Calculated properties

Within HSE06 with r2SCAN's spin-orbit shift, ZrSSe on PdS2 is found to have a theoretical lower sheet's gap of 2.21 eV and a theoretical upper sheet's gap of 1.38 eV. Within HSE06 with r2SCAN's spin-orbit shift, monolayer PtO2 stacked on monolayer HfSeS is found to have a theoretical lower sheet's gap of 1.41 eV and a theoretical upper sheet's gap of 3.43 eV. Within HSE06 with r2SCAN's spin-orbit shift, monolayer WSSe stacked on monolayer HfSe2 is found to have a theoretical lower sheet's gap of 1.13 eV and a theoretical upper sheet's gap of 1.90 eV. monolayer PtO2 stacked on monolayer MgAl2S4 was studied in HSE06 with r2SCAN's spin-orbit shift, where its theoretical lower sheet's gap equals 3.02 eV and its theoretical upper sheet's gap equals 3.43 eV. monolayer SiH stacked on monolayer ZrSSe was studied in HSE06 with r2SCAN's spin-orbit shift (remark: unreliable, as it has next to no gap), where its theoretical lower sheet's gap equals 1.38 eV and its theoretical upper sheet's gap equals 2.91 eV. Within HSE06 with r2SCAN's spin-orbit shift, monolayer MoSe2 stacked on monolayer MoSSe is found to have a theoretical lower sheet's gap of 1.94 eV and a theoretical upper sheet's gap of 1.79 eV. Within HSE06 with r2SCAN's spin-orbit shift, monolayer ZrS2 stacked on monolayer PtSSe is found to have a theoretical lower sheet's gap of 2.11 eV and a theoretical upper sheet's gap of 1.98 eV. Within HSE06 with r2SCAN's spin-orbit shift, monolayer ZrS2 stacked on monolayer WSSe is found to have a theoretical lower sheet's gap of 1.90 eV and a theoretical upper sheet's gap of 1.98 eV. Within HSE06 with r2SCAN's spin-orbit shift, monolayer ZnPS3 stacked on monolayer In2Se3-oct is found to have a theoretical lower sheet's gap of 1.50 eV and a theoretical upper sheet's gap of 3.43 eV. monolayer ZrSSe stacked on monolayer MoxW1−xTe2 (x = 0.5) was studied in HSE06 with r2SCAN's spin-orbit shift (remark: unreliable, as it has next to no gap), where its theoretical lower sheet's gap equals 1.29 eV and its theoretical upper sheet's gap equals 1.38 eV. Mo0.25W0.75Te2 on WSe2 was studied in HSE06 with r2SCAN's spin-orbit shift, where its theoretical lower sheet's gap equals 1.72 eV and its theoretical upper sheet's gap equals 1.22 eV. monolayer HfS2 stacked on monolayer PtO2 was studied in HSE06 with r2SCAN's spin-orbit shift, where its theoretical lower sheet's gap equals 3.43 eV and its theoretical upper sheet's gap equals 2.01 eV.